First-principles data

[r2SCAN ΔSCF on r2SCAN+rVV10 geometries] adsorbate-free Ta(110), surface Ta atom (bonded to 10 Ta, and to O and C of the adsorbate; 0.1 Å above the adsorbate-free surface's top heavy atom; one of 4 alike) beside intact adsorbed Mo(CO)6, areal coverage of 0.81 per square nanometer (remark: its lab check passed, but had no case like this): BE(Ta 4f7/2) relative to the Fermi edge with single-line experimental calibration = 22.33 eV, binding energy offset of the tantalum 4f7/2 photoemission peak from the substrate's own peak = 0.76 eV, initial-state contribution to the Ta 4f7/2 core-level shift relative to the substrate peak = 0.81 eV, final-state relaxation term in BE(Ta 4f7/2) − BE(substrate Ta 4f7/2) = -0.05 eV